First-principles data

formula  space group  system  functional  energy of cleavage [J/m2]
MoSSe  Cm  atomically thin sheet, 5L  PBE+D3(BJ)  0.6